First-principles data

A Zn atom (bonded to 4 O; 3.50 Å from the defect) at an O vacancy holding one H (charge +1; as H on metal; the missing O was bonded to 2 In and 1 Zn; nearest metals Zn at 1.9 Å, In at 2.1 Å, In at 2.3 Å, Ga at 3.2 Å and Ga at 3.3 Å) in a-InGaZnO4 obtained at a quenching rate of 270 K ps⁻¹ was studied in LAK on r²SCAN geometries (remark: such values missed their lab check; a learned potential made the glass), where its ⁶⁷Zn NQCC (C_Q) equals 31.9 MHz.
Within DFT (PBEsol), a single Rh adatom at a close-packed step of Ir(100) (remark: the same calculation in r2SCAN+rVV10 missed its lab check on barriers) is found to have an energy barrier for adatom hops across the upper terrace of 1.041 eV, an edge-diffusion activation barrier at the lower step edge (hop mechanism) of 0.945 eV, a downhill hopping barrier across the step, from the upper edge of 1.451 eV, a Schwoebel barrier for hopping over the step edge (descent saddle less terrace saddle) of 0.364 eV, a descent saddle-point energy for the exchange mechanism, relative to the upper-edge adsorption site of 1.599 eV and an ES barrier for descent by exchange, E_saddle(step) − E_saddle(terrace) of 0.513 eV.
Within scalar-relativistic LDA, the V + Br system (two neutral atoms in free space) (head-on impact, CM-frame energies, lowest electronic state obtained) (remark: not checked against measurements) is found to have a distance of closest approach at 1 eV of 1.695 Å, a distance of closest approach at 3 eV of 1.633 Å, a distance of closest approach at 10 eV of 1.489 Å, a distance of closest approach at 30 eV of 1.289 Å, a distance of closest approach at 100 eV of 1.028 Å and a distance of closest approach at 300 eV of 0.792 Å.
MoCl5 adsorbed on a full inhibitor layer of acetic acid (bound by AcOH + OH* → C2H3O2* + H2O; 3.9 per nm²) on amorphous Ta2O5 with 4.7 OH per nm² (1.27 nm² cell) was studied in transition-state theory on r²SCAN+rVV10 (remark: not checked against measurements; one patch of a glass that a learned potential made; the slab has a lower form; with estimated vibrations), where its Arrhenius activation energy Ea,des for desorption of the intact molecule, T = 400 °C equals 1.31 eV, its log10 of the pre-exponential factor for molecular desorption in s⁻¹ at 400 °C equals 16.9, its log10 of the molecular desorption rate constant in s⁻¹ at 250 °C equals 4.2, its log10 of the molecular desorption rate constant in s⁻¹ at 400 °C equals 7.1 and its log10 of the molecular desorption rate constant in s⁻¹ at 550 °C equals 8.9.
BuOH adsorbed on Ru(0001), with a quarter layer of O in hcp hollows (2×2) (undissociated, 0.99 molecules/nm²) was studied in rev-vdW-DF2, where its shortest bond from adsorbate O to surface Ru equals 2.25 Å.
electron-impact dissociative attachment of SO2(OH) gas forming SO(OH) and O⁻ was studied in B2GP-PLYP-D3(BJ)//ωB97X-D3(BJ) (remark: not checked against measurements), where its thermochemical threshold Eth(0 K) equals 2.31 eV.
a free-standing (011) slab of monoclinic (P21/c) ZrO2 with 8 cation layers (F substituted for O at 2 F per O, 2 O replaced per 38 Å² on each face) was studied in r²SCAN+rVV10 (remark: not checked against measurements; the k-mesh can miss a band edge), where its two-surface average ionization energy (IE) equals 9.61 eV, its EA (average of both surfaces) equals 5.30 eV and its calculated bandgap energy (counting any surface states) equals 4.31 eV.
Within optB88-vdW//rev-vdW-DF2, dissociation of adsorbed cyclo[CCH2CH2CHCHCHCH2CH] into cyclo[CCCH2CH2CHCHCHCH2]* and H* on Al/Ir-terminated IrAl(110) (remark: not checked against measurements) is found to have a ΔEr (each adsorbed species calculated separately) of -0.65 eV.
SiCl4 on the fully Si–F terminated Si(111) surface (undissociated, 0.87 molecules/nm²) was studied in r²SCAN+rVV10 (remark: an idealized termination), where its adsorbate charge state from Bader charge analysis (net charge, electron gain negative) equals 0.03 e and its E_vac(after adsorption) − E_vac(before adsorption) equals 0.01 eV.
Within PBEsol ΔSCF on r²SCAN geometries, the tin-phosphorus pair (SnSi–PSi) in low quartz (SiO2) (charge +1, atom: Sn with 4 O at 1.90 to 1.98 Å, part of the defect) (remark: such values missed their lab check, which had only other elements) is found to have a Sn 3d binding energy minus that of tin substituting for silicon in charge state 0 of 1.20 eV.
Within ωB97M-V//ωB97X-D3(BJ), the gas-phase dissociative electron attachment e⁻ + SiCl3Br → SiCl2Br⁻ + Cl (remark: not checked against measurements) is found to have a thermochemical threshold Eth(0 K) of 1.58 eV.
Within DD-PBE0 on HSE06 geometries, a tantalum interstitial defect (Ta(i)) in β-Si3N4 (P63/m) (charge +1, spin 1, about S6 symmetry, nucleus: Ta with 6 N at 2.40 to 2.41 Å, part of the defect and with the most spin) (remark: transition-metal guests' couplings missed their lab check; the orbital term is left out, and may be large; the isotropic part lacks core polarization) is found to have an A_dip(¹⁸¹Ta) (A∥ = A_iso + 2A_dip) of -0.54 MHz.
Within harmonic transition-state theory on optB88-vdW//rev-vdW-DF2, the reaction Ti(N(CH3)2)3(NH2)(Cp)* → Ti(HN(CH3)2)(N(CH3)2)2Cp(NH)* on N/Ti-terminated TiN(100) (remark: the same calculation in rev-vdW-DF2 missed its lab check on barriers; further bonds break past the saddle) is found to have a log10(k1/s⁻¹), forward step, T = 200 °C of 3.2, a log10(k1/s⁻¹), forward step, T = 300 °C of 5.4, a log10(k1/s⁻¹), forward step, T = 400 °C of 6.9 and a log10(k_−1/s⁻¹), reverse step, T = 300 °C of -3.4.
The etch step (*Ge)(*GeH)2GeH + H2O(g) + H2O(g) → (*Ge)(*GeH)2Ge(OH) + H2(g) + H2O(g) (H2O replacing H, with a second H2O as the proton's relay) on Ge(110) surface with each topmost Ge atom bonded to one H atom (simulation cell of 1.36 nm²) was studied in transition-state theory on HSE06-D3(BJ)//r²SCAN+rVV10 (remark: r2SCAN+rVV10 missed its lab check on barriers), where its log10 of the elementary-step rate constant in s⁻¹ from the adsorbed state at T = 25 °C equals -17.9, its log10 of the elementary-step rate constant in s⁻¹ from the adsorbed state at T = 250 °C equals -6.2 and its log10 of the elementary-step rate constant in s⁻¹ from the adsorbed state at T = 600 °C equals 0.0.
Within PBE0-D3(BJ) on r²SCAN+rVV10 geometries, the reaction Si-O + H2O → Si-OH + H-O of one molecule with one Si-O bond in Si2N2O (amorphous) (at one 1.67 Å bond selected for a low product energy, attacked Si coordinated by 2 O and 2 N, leaving O by 2 Si, Si–O–Si angle 89°) (remark: not checked against measurements; a learned potential made the glass) is found to have an encounter complex energy relative to the infinitely separated molecule and glass of 0.04 eV.
Within DFT (r2SCAN), an O atom (neighbours Zn at 1.89 Å (which has 3 O), In at 2.18 Å (5 O), In at 2.27 Å (5 O), In at 2.27 Å (5 O); 2.61 Å from the defect) at an O vacancy (charge +2; the missing O was bonded to 2 In and 2 Zn; nearest metals Zn at 2.3 Å, In at 2.6 Å, Zn at 2.8 Å, In at 2.8 Å and Ga at 3.1 Å) in amorphous oxide with a metal composition of In:Ga:Zn = 5:1:3 (remark: not checked against measurements; a learned potential made the glass; includes a lasting rearrangement of the glass; without the cell's charged background, about 0.2 eV higher per unit of positive charge; with the core hole its sign may differ) is found to have an initial-state O 1s binding energy relative to the average for oxygen in the defect-free film of 1.19 eV and an initial-state chemical shift of the O 1s XPS binding energy from the same atom's defect-free value of 0.71 eV.